Calculated properties

Sn3Cu2In (P-6m2, No. 187) / DFT-r2SCAN / calculated density 7.629 g/cc / mean distance to the closest neighbouring atom 2.827 Å / a 3.352 Å / c-axis lattice parameter 13.38 Å / average distance from the Sn site to its 12 nearest neighbors 3.281 Å
CaMg5P4 (P-3m1, No. 164) / DFT-r2SCAN / calculated density 2.314 g/cc / mean distance to the closest neighbouring atom 2.618 Å / a 4.187 Å / c-axis lattice parameter 13.49 Å / average distance from the Ca site to its 6 nearest neighbors 2.999 Å
tin arsenide (SnAs) (P6_3/mmc, No. 194) / DFT-r2SCAN / calculated density 5.611 g/cc / mean distance to the closest neighbouring atom 2.781 Å / a 4.817 Å / c-axis lattice parameter 5.703 Å / average distance from the Sn site to its 4 nearest neighbors 2.799 Å
GaB2As3 (Imm2, No. 44) / DFT-PBEsol / calculated density 5.383 g/cc / mean distance to the closest neighbouring atom 2.133 Å / a 3.551 Å / b lattice parameter 10.72 Å / c-axis lattice parameter 5.121 Å / mean distance between the As site and its first-shell neighbors 2.106 Å
CaLa2Au (R-3m, No. 166) / DFT-r2SCAN / calculated density 5.726 g/cc / mean distance to the closest neighbouring atom 3.296 Å / a 4.056 Å / c-axis lattice parameter 31.45 Å / average distance from the Au site to its 6 nearest neighbors 3.049 Å
In6TeS5 (Cm) / r2SCAN+D3(BJ) / calculated density 4.764 g/cc / mean distance to the closest neighbouring atom 2.553 Å / a 6.833 Å / b lattice parameter 11.83 Å / c-axis lattice parameter 8.725 Å / conventional-cell β 105.2 °
BaScZn4 (Pmmm, No. 47) / DFT-PBEsol / calculated density 5.950 g/cc / mean distance to the closest neighbouring atom 2.681 Å / a 3.293 Å / b lattice parameter 4.447 Å / c-axis lattice parameter 8.459 Å / average distance from the Ba site to its 14 nearest neighbors 3.351 Å
Cs2K2ZnBiP (R3m, No. 160) / DFT-HSE06 / calculated density 3.438 g/cc / mean distance to the closest neighbouring atom 3.038 Å / a 6.273 Å / c-axis lattice parameter 27.61 Å / avg. NN distance (P) 2.209 Å / avg. NN distance (Bi) 2.584 Å